Simulation summary

1. the reaction cyclo[C(CH3)(O)CHCHCHCH]* → (MeCp)* + O* on Rh(111): rev-vdW-DF2 (remark: this method missed its lab check) barrier height from the adsorbed reactant to the transition state 0.45 eV
2. CHCCHCHCC(ads) → CCCHCHCC(ads) + H(ads) on the Mo(110) surface: optB88-vdW//rev-vdW-DF2 (remark: the same calculation in rev-vdW-DF2 missed its lab check) barrier height from the adsorbed reactant to the transition state 1.21 eV
3. CH3Cl* → CH3* + Cl* on Al/Sc-terminated Al3Sc(111): r2SCAN+rVV10//rev-vdW-DF2 (remark: the same calculation in rev-vdW-DF2 missed its lab check) barrier height from the adsorbed reactant to the transition state 0.51 eV, ETS relative to the gas-phase reactant -0.12 eV
4. *AlBrI2 → *AlBrI + *I on Al3Ta(110) (Al-terminated): optB88-vdW//rev-vdW-DF2 (remark: the same calculation in rev-vdW-DF2 missed its lab check) barrier height from the adsorbed reactant to the transition state 0.31 eV, ETS relative to the gas-phase reactant -2.24 eV
5. the reaction CH3CH(CH2)OH* → CH3C(CH2)OH* + H* on Ru(0001): r2SCAN+rVV10//rev-vdW-DF2 (remark: the same calculation in rev-vdW-DF2 missed its lab check) barrier height from the adsorbed reactant to the transition state 0.38 eV
6. the reaction SiH3F* → SiH2F* + H* on Si-terminated NbSi2(10-12): rev-vdW-DF2 (remark: this method missed its lab check) barrier height from the adsorbed reactant to the transition state 0.05 eV, ETS relative to the gas-phase reactant -0.95 eV
7. CH3CH(CH3)OH(ads) → CH3CH(CH2)OH(ads) + H(ads) on the Ni(111) surface: RPBE//rev-vdW-DF2 barrier height from the adsorbed reactant to the transition state 1.09 eV, ETS relative to the gas-phase reactant 1.18 eV
8. the reaction HfN* → Hf* + N* on Hf/N-terminated HfN(100): optB88-vdW//rev-vdW-DF2 (remark: the same calculation in rev-vdW-DF2 missed its lab check; the program warned about an electronic state) barrier height from the adsorbed reactant to the transition state 3.12 eV
9. the reaction CHNH* → HCN* + H* on Al/Co-terminated CoAl(110): RPBE//rev-vdW-DF2 (remark: may include the slab's own magnetism) barrier height from the adsorbed reactant to the transition state 1.27 eV
10. the reaction SiH3SiHSiH3* → SiH3SiH* + SiH3* on Si-terminated CoSi2(111): r2SCAN+rVV10//rev-vdW-DF2 (remark: the same calculation in rev-vdW-DF2 missed its lab check; a bond is so stretched that an adsorbate may be little more than its pieces; the saddle has no imaginary mode on a rigid slab) barrier height from the adsorbed reactant to the transition state 0.14 eV
11. reaction Ni(iPr-dad)2* → Ni(CH3CH(CH3)NCHCHNC(CH3)CH3)(iPr-dad)* + H* on Ni/Si-terminated NiSi(111) precovered with 13.0 Si per nm², 1.54 nm² cell, iPr-dad: 1,4-diisopropyl-1,4-diazabutadiene: r2SCAN+rVV10//rev-vdW-DF2 (remark: the same calculation in rev-vdW-DF2 missed its lab check on clean surfaces' barriers; the search may have missed a lower arrangement of the layer) barrier height from the adsorbed reactant to the transition state 0.17 eV, ETS relative to the gas-phase reactant -0.98 eV
12. the reaction SiF2CH3* → CH3* + SiF2* on Si-terminated MnP-type RhSi(011) (axes b < a < c): RPBE//rev-vdW-DF2 barrier height from the adsorbed reactant to the transition state 0.59 eV
13. the reaction SiHCl2* → SiCl2* + H* on Si-terminated tetragonal MoSi2(112): RPBE//rev-vdW-DF2 barrier height from the adsorbed reactant to the transition state 0.68 eV
14. the reaction O2* → 2 O* on Si-terminated Mo5Si3(110): r2SCAN+rVV10//rev-vdW-DF2 (remark: the same calculation in rev-vdW-DF2 missed its lab check; it probably has a faster way to split) barrier height from the adsorbed reactant to the transition state 0.10 eV, ETS relative to the gas-phase reactant -2.66 eV
15. CH3C(CH2)NH2(ads) → CH2C(CH2)NH2(ads) + H(ads) on Ni-terminated δ-Ni2Si(100) (axes b < a < c): rev-vdW-DF2 (remark: this method missed its lab check) barrier height from the adsorbed reactant to the transition state 0.94 eV, ETS relative to the gas-phase reactant -0.95 eV
16. CHCHCHC(a) → CHCHC(a) + CH(a), CoSi(100), Co/Si termination: RPBE//rev-vdW-DF2 barrier height from the adsorbed reactant to the transition state 1.46 eV
17. reaction SiOC(CH3)(CHC(CH3)(O))* → acac* + Si* on Si-terminated NiSi2(111), acac: acetylacetonate: r2SCAN+rVV10//rev-vdW-DF2 (remark: the same calculation in rev-vdW-DF2 missed its lab check) barrier height from the adsorbed reactant to the transition state 1.14 eV
18. the reaction Ti(N(CH3)2)Cl2* → Ti(N(CH3)2)Cl* + Cl* on N/Ti-terminated TiN(100): r2SCAN+rVV10//rev-vdW-DF2 (remark: the same calculation in rev-vdW-DF2 missed its lab check) barrier height from the adsorbed reactant to the transition state 0.95 eV
19. dissociation of adsorbed SiCl2N(CH3)2 into SiClN(CH3)2* and Cl* on Si-terminated C54 TiSi2(111): RPBE//rev-vdW-DF2 barrier height from the adsorbed reactant to the transition state 0.68 eV
20. AlHF2* → AlHF* + F* on Al/Ir-terminated IrAl(110): rev-vdW-DF2 (remark: this method missed its lab check; a bond is so stretched that an adsorbate may be little more than its pieces; the saddle has no imaginary mode on a rigid slab) barrier height from the adsorbed reactant to the transition state 1.13 eV
21. COH* → OH* + C* on Si-terminated Mo3Si(110): optB88-vdW//rev-vdW-DF2 (remark: the same calculation in rev-vdW-DF2 missed its lab check) barrier height from the adsorbed reactant to the transition state 0.77 eV
22. the reaction cyclo[CH2CH2CH2CH2CH2CH2]* → cyclo[CH2CH2CH2CH2CH2CH]* + H* on Al-terminated Al3Ti(110): rev-vdW-DF2 (remark: this method missed its lab check) barrier height from the adsorbed reactant to the transition state 1.65 eV, ETS relative to the gas-phase reactant 1.24 eV
23. the reaction AlCl3* → AlCl2* + Cl* on Al-terminated θ-CuAl2(001) precovered with 15.7 Al per nm², 1.46 nm² cell: RPBE//rev-vdW-DF2 barrier height from the adsorbed reactant to the transition state 0.21 eV, ETS relative to the gas-phase reactant -0.75 eV, transition-state destabilisation relative to the clean surface, both energies referenced to the gas (positive = less stable) 0.12 eV
24. decomposition of CH3CH* to CH3C* and H* on the Sc/Si-terminated (010) surface of ScSi indexed with c < a < b: RPBE//rev-vdW-DF2 barrier height from the adsorbed reactant to the transition state 0.99 eV